Co (Im-3m) by r²SCAN => calculated density 8.903 g/cm^3, average nearest-neighbor distance 2.426 Å, a 2.801 Å, closest interatomic contact involving cobalt 2.426 Å; vs experiment: a = 2.827 Å (bcc); Co (P63/mmc): density 8860 kg/m³ (at STP)
cubic Cs<sub>6</sub>TaNbSe<sub>8</sub> (P-43m) by r²SCAN => calculated density 4.257 g/cm^3, average nearest-neighbor distance 2.844 Å, a 8.726 Å, avg. 1NN shell distance (Se site) 2.411 Å
orthorhombic Fe<sub>5</sub>PdPt<sub>6</sub> (Immm) by GGA-PBEsol => calculated density 15.74 g/cm^3, average nearest-neighbor distance 2.631 Å, a 3.813 Å, unit-cell parameter b 7.521 Å, unit-cell edge length c 11.45 Å, mean Pd-site bond distance (CN = 12) 2.724 Å
tetragonal Ni<sub>13</sub>CoIr<sub>2</sub> (P4/mmm) by GGA-PBEsol => calculated density 11.37 g/cm^3, average nearest-neighbor distance 2.400 Å, a 5.833 Å, unit-cell edge length c 5.178 Å, avg. 1NN shell distance (Ni site) 2.549 Å
orthorhombic Pb<sub>2</sub>In<sub>2</sub>O<sub>5</sub> (Immm) by r²SCAN => calculated density 5.439 g/cm^3, average nearest-neighbor distance 2.079 Å, a 4.023 Å, unit-cell parameter b 6.216 Å, unit-cell edge length c 17.68 Å, mean In-site bond distance (CN = 3) 1.981 Å
rhombohedral TaHf<sub>2</sub>C<sub>2</sub> (R-3m) by r²SCAN => calculated density 13.27 g/cm^3, average nearest-neighbor distance 2.244 Å, a 3.231 Å, unit-cell edge length c 23.33 Å, mean Hf-site bond distance (CN = 3) 2.238 Å
cubic Sr<sub>2</sub>ZrPdO<sub>6</sub> (Fm-3m) by HSE06 => calculated density 6.037 g/cm^3, average nearest-neighbor distance 2.146 Å, a 8.020 Å, mean Sr-site bond distance (CN = 12) 2.836 Å
Co2AuSn (P4/mmm) by GGA-PBEsol => calculated density 12.84 g/cm^3, average nearest-neighbor distance 2.660 Å, a 3.995 Å, unit-cell edge length c 3.513 Å, mean Co-site bond distance (CN = 12) 2.715 Å